crystal; space group; system; functional; remark; result
NbRuSr2O6; Fm-3m; palladium at the ruthenium position, 1 out of 4; PBEsol; -; "average DOS within approximately ±0.4 eV of the Fermi level 0.422 states/eV per atom; spin polarisation near the Fermi level -4.09 %; net magnetic moment of the simulation cell (spin only) 0.401 Bohr magnetons; highest spin moment of any atom 0.106 Bohr magnetons"
AlFeGe; P42/mmc; copper at the iron position, 1 out of 8; SOGGA; -; average DOS within approximately ±0.4 eV of the Fermi level 0.600 states/eV per atom
L10 AuCu; P4/mmm; Pt substituting for Cu, 1 in 16; r²SCAN; -; average DOS within approximately ±0.4 eV of the Fermi level 0.282 states/eV per atom
Ag3Co5; P1; cadmium at the silver position (next to 6 Ag and 6 Co), 1 out of 12; PBEsol; -; "average DOS within approximately ±0.4 eV of the Fermi level 1.098 states/eV per atom; spin polarisation near the Fermi level -70.90 %; net magnetic moment of the simulation cell (spin only) 33.33 Bohr magnetons; highest spin moment of any atom 1.755 Bohr magnetons"
CuNi2Ru2; P-3m1; -; HSE06; -; average DOS within approximately ±0.4 eV of the Fermi level 0.589 states/eV per atom
Ca2Pt4NiGe3; P-4m2; -; r2SCAN+SOC; -; average DOS within approximately ±0.4 eV of the Fermi level 0.608 states/eV per atom
LaCu6In6; C2/m; Pb substituting for In (site 2 of 3), 1 in 12; r²SCAN; -; average DOS within approximately ±0.4 eV of the Fermi level 0.276 states/eV per atom
AlGa9Mg2; P4/mmm; -; optB86b-vdW; -; average DOS within approximately ±0.4 eV of the Fermi level 0.375 states/eV per atom
Ag2MgCa3; P4/mmm; neutral vacancy on the magnesium sublattice, 24 atoms per supercell; HSE06; -; average DOS within approximately ±0.4 eV of the Fermi level 0.581 states/eV per atom
TlInSb4; P6/mmm; neutral Sb-on-Tl antisite, 36-atom cell; MS2; -; average DOS within approximately ±0.4 eV of the Fermi level 0.507 states/eV per atom
Ta2Ru3Co3; P4mm; -; PBEsol; -; average DOS within approximately ±0.4 eV of the Fermi level 1.112 states/eV per atom
Rh2AgSe4; I41/amd; neutral Ag-on-Rh antisite, 28-atom cell; SCAN+rVV10; -; average DOS within approximately ±0.4 eV of the Fermi level 0.520 states/eV per atom
Ge7Si4C3; Cm; tin at the carbon position (site 1 of 3), 1 out of 9; r²SCAN; -; average DOS within approximately ±0.4 eV of the Fermi level 0.056 states/eV per atom
ZnSr4; Pm-3m; -; PBEsol; -; average DOS within approximately ±0.4 eV of the Fermi level 1.366 states/eV per atom
Y4N3; Pm-3m; oxygen at the nitrogen position, 1 out of 24; PBEsol; doubtful; average DOS within approximately ±0.4 eV of the Fermi level 0.343 states/eV per atom
Pd3Tl2Se2; R-3m; Te substituting for Se, 1 in 8; LDA; -; average DOS within approximately ±0.4 eV of the Fermi level 0.531 states/eV per atom
MnCaBa2O6; Fm-3m; -; PBEsol; -; "average DOS within approximately ±0.4 eV of the Fermi level 0.622 states/eV per atom; spin polarisation near the Fermi level 57.82 %; highest spin moment of any atom 1.132 Bohr magnetons"
Ba2S; P4/nmm; -; rev-vdW-DF2; -; average DOS within approximately ±0.4 eV of the Fermi level 0.820 states/eV per atom
Ru2B3; P63/mmc; palladium at the ruthenium position, 1 out of 16; HISS+SOC; -; average DOS within approximately ±0.4 eV of the Fermi level 0.141 states/eV per atom
Ni4CaGe6; I-42m; -; r²SCAN; -; average DOS within approximately ±0.4 eV of the Fermi level 0.417 states/eV per atom
Al3Co4Ge; Pmmm; rhodium at the cobalt position (next to 8 Al), 1 out of 16; PBEsol; -; "average DOS within approximately ±0.4 eV of the Fermi level 0.521 states/eV per atom; spin polarisation near the Fermi level 23.23 %; net magnetic moment of the simulation cell (spin only) 5.453 Bohr magnetons; highest spin moment of any atom 0.485 Bohr magnetons"
Zn3Y; Pnma; -; LDA; -; average DOS within approximately ±0.4 eV of the Fermi level 0.479 states/eV per atom
Nb3Ru5B2; P4/mbm; -; OFR2; -; average DOS within approximately ±0.4 eV of the Fermi level 0.300 states/eV per atom
Hf4FeIr3; I4/mmm; -; PBEsol; -; "average DOS within approximately ±0.4 eV of the Fermi level 0.693 states/eV per atom; spin polarisation near the Fermi level 10.25 %; highest spin moment of any atom 1.425 Bohr magnetons"